Compound	Space group	Case	Functional	Magnetic moment [μB per atom]
tetragonal Mn$_{3}$Co$_{4}$Ge	I4/mmm, No. 139	biaxial ε$_{∥}$ = +1.6%, (100) plane	HSE06 hybrid DFT	2.26